Simulation summary

## wurtzite GaN co-doped with Zn (8.33% of cation sites) and Ti (8.33% of cation sites), (0001) film, εxx = εyy = -2%, single SQS cell (Ga40Zn4Ti4N48)
r2SCAN+rVV10 results
effective coordination of N atoms: 4.0
average bond length of N: 1.930 Å

## zinc blende GaN with Ca on 12.5% of the cation sites and Ti on 12.5% of the cation sites, stress-free, one quasi-random Ga36Ca6Ti6N48 cell
r2SCAN+rVV10 results
effective coordination of N atoms: 3.7
average bond length of N: 1.961 Å

## wurtzite AlN co-doped with Zn (25% of cation sites) and Ti (25% of cation sites), fully relaxed, single Al24Zn12Ti12N48 SQS
r2SCAN+rVV10 results
effective coordination of N atoms: 3.8
average bond length of N: 1.923 Å

## wurtzite AlN co-doped with Ca (8.33% of cation sites) and Ti (8.33% of cation sites), (0001) film, εxx = εyy = -1%, single SQS cell (Al40Ca4Ti4N48)
r2SCAN+rVV10 results
effective coordination of N atoms: 3.7
average bond length of N: 1.896 Å

## rs-GaN with 8.33 cation% Ca and 8.33 cation% Si, fully relaxed, single Ga40Ca4Si4N48 SQS
r2SCAN+rVV10 results
effective coordination of N atoms: 5.3
average bond length of N: 2.081 Å

## wurtzite GaN with Mg on 16.7% of the cation sites and Hf on 16.7% of the cation sites, (0001) film at +2% biaxial strain, one quasi-random Ga32Mg8Hf8N48 cell
r2SCAN+rVV10 results
effective coordination of N atoms: 3.9
average bond length of N: 2.001 Å

## wurtzite GaN co-doped with Ca (16.7% of cation sites) and Sn (16.7% of cation sites), fully relaxed, single Ga32Ca8Sn8N48 SQS
r2SCAN+rVV10 results
effective coordination of N atoms: 3.6
average bond length of N: 1.994 Å

## P42/nmc tetragonal HfO2:(Nb,N), Nb on 6.25% of cation sites, N on 3.12% of anion sites, fully relaxed, single Hf30Nb2O62N2 SQS
r2SCAN+rVV10 results
effective coordination of N atoms: 2.5
average bond length of N: 2.012 Å

## wurtzite AlN co-doped with B (12.5% of cation sites) and Gd (12.5% of cation sites), fully relaxed, single Al36B6Gd6N48 SQS
r2SCAN+rVV10 results
effective coordination of N atoms: 2.9
average bond length of N: 1.794 Å

## wurtzite AlN co-doped with Sr (8.33% of cation sites) and Si (8.33% of cation sites), fully relaxed, single Al40Sr4Si4N48 SQS
r2SCAN+rVV10 results
effective coordination of N atoms: 3.6
average bond length of N: 1.886 Å

## wurtzite Ga0.75Sc0.25N with Gd on 2.08% of the cation sites, stress-free, one quasi-random Ga35Sc12GdN48 cell
r2SCAN+rVV10 results
effective coordination of N atoms: 3.9
average bond length of N: 1.983 Å

## rs-AlN with 16.7 cation% Ca and 16.7 cation% Si, fully relaxed, single Al32Ca8Si8N48 SQS
r2SCAN+rVV10 results
effective coordination of N atoms: 4.0
average bond length of N: 1.957 Å

## rs-AlN with 8.33 cation% Mg and 8.33 cation% Ti, fully relaxed, single Al40Mg4Ti4N48 SQS
r2SCAN+rVV10 results
effective coordination of N atoms: 5.9
average bond length of N: 2.035 Å

## layered hexagonal phase of AlN containing zinc at 6.25% and tungsten at 2.08% of the cation sites, constrained to stay flat, fully relaxed, single Al44Zn3WN48 SQS
r2SCAN+rVV10 results
effective coordination of N atoms: 4.6
average bond length of N: 1.949 Å

## vacancy-compensated Ge-doped zinc-blende Al0.75Sc0.25N (Ge on 18.8% and vacancies on 6.25% of cation sites), fully relaxed, single Al24Sc12Ge9N48 SQS
r2SCAN+rVV10 results
effective coordination of N atoms: 3.5
average bond length of N: 1.918 Å

## rock salt-type Ga0.75Sc0.25N:La (2.08% of cations), fully relaxed, single Ga35Sc12LaN48 SQS
r2SCAN+rVV10 results
effective coordination of N atoms: 5.8
average bond length of N: 2.145 Å